LAK on r2SCAN geometries run on non-crystalline InGaZnO4 formed by cooling at 270 kelvin per picosecond, Zn atom (bonded to 4 O; 3.85 Å from the defect) at an O vacancy (charge +2; the missing O was bonded to 1 In, 1 Ga and 2 Zn; nearest metals In at 2.2 Å, Ga at 2.4 Å, Zn at 2.4 Å, Zn at 2.5 Å and In at 3.6 Å) (remark: such values missed their lab check; a learned potential made the glass) finished: quadrupole coupling C_Q of ⁶⁷Zn = 24.3 MHz